Simulation summary

| formula | space group | system | theory | remark | calculated band-gap energy [eV] |
|---|---|---|---|---|---|
| NaInSi2O6 pyroxene(0 0 1) slab | - | 5.1 Å film | DFT-HSE06 | - | 2.89 |
| PtFeO2 (platinum iron oxide) | R-3m, no. 166 | (11-20) facet, 4.2 Å film | DFT-HSE06 | doubtful: the run may have ended in a false, metastable or unconverged electronic or spin state | 0.00 |
| MgIrGe (magnesium iridium germanide) | P4/nmm, no. 129 | (1 0 0) facet, 6.1 Å film | DFT-HSE06 | - | 0.00 |
| Sc4FeZn3 | P4/mmm | (110) surface, 9.1 Å film | DFT-HSE06 | - | 0.00 |
| Sb6 Se2 Te7 | Cm, no. 8 | - | HSEsol | - | 0.35 |
| Pd8Au intermetallic | I4/mmm, no. 139 | (1 0 0) facet, 12.4 Å film | DFT-HSE06 | - | 0.00 |
| K2AuBr5 (potassium gold bromide) | I4mm, no. 107 | - | GW (G0W0 from r²SCAN) | - | 1.98 |
| Mn2Fe2Co intermetallic | R3m, no. 160 | (11-20) facet, 4.8 Å film | DFT-HSE06 | - | 0.00 |
| manganese diantimonide | Pa-3, no. 205 | - | MS-PBEl | - | 0.00 |
| NiIn3 intermetallic | P42/mnm, no. 136 | (1 0 0) facet, 13.5 Å film | vdW-DF-cx | - | 0.00 |
| Cs2NaFeH6 (cesium sodium iron hydride) | P-3m1, no. 164 | (11-20) facet, 12.3 Å film | HSEsol | - | 2.24 |
| Ag2Cu3Al8 intermetallic | Cmmm, no. 65 | - | AM05 | - | 0.00 |
| AgCu4 intermetallic | I4/mmm, no. 139 | (1 1 0) facet, 5.6 Å film | DFT-r2SCAN | - | 0.00 |
| NaSnF2Cl | P21/m | - | DFT-PBEsol | - | 3.47 |
| O5 Sb1 Ta1 | Pmc21, no. 26 | - | WC | doubtful: a reported test of magnetic order or of stability may not show what is said of it | 1.27 |
| Sc4Au3In intermetallic | R-3m, no. 166 | - | DFT-PBEsol | - | 0.00 |